{"formula": "ZrTiPt2Si4", "sg": "Pm", "case": "(010) plane strained biaxially by +1.5%", "xc": "PET-MAD-S 1.6 (machine-learned potential)", "energy relative to the unstrained cell [meV/atom]": 3.257, "mean in-plane stress, positive in tension [GPa]": 2.331}
{"formula": "SnSi4C5", "sg": "I-4m2", "case": "+3% biaxial strain in the (100) plane, other dimensions held", "xc": "DFT-PBEsol", "energy relative to the unstrained cell [meV/atom]": 30.77, "mean in-plane stress, positive in tension [GPa]": 13.76}
{"formula": "K6Si2O7", "sg": "P2_1/c", "case": "(100) plane strained biaxially by +4.5%", "xc": "DFT (r2SCAN)", "energy relative to the unstrained cell [meV/atom]": 16.37, "mean in-plane stress, positive in tension [GPa]": 3.433}
{"formula": "LaPbAlNbO6", "sg": "F-43m", "case": "(001) plane strained biaxially by -4.5%, remaining dimensions unchanged", "xc": "PET-MAD-S 1.6 (machine-learned potential)", "energy relative to the unstrained cell [meV/atom]": 75.96, "mean in-plane stress, positive in tension [GPa]": -25.48}